With LDA, we obtain for Mn2Fe3Al4 (P-3m1) (at 12 GPa) a magnetic moment of 0.50 μ_B/atom. Calculations on ReCl₆ (#162) ((0001) plane strained biaxially by +1%) with r2SCAN+rVV10 yield a magnetic moment of 0.14 μ_B/atom. Calculations on MgLa₂MnO₆ (#148) with HSE06 yield a magnetic moment of 0.30 μ_B/atom. Calculations on W3MnSe8 (R-3m) with rev-vdW-DF2 yield a magnetic moment of 0.13 μ_B/atom.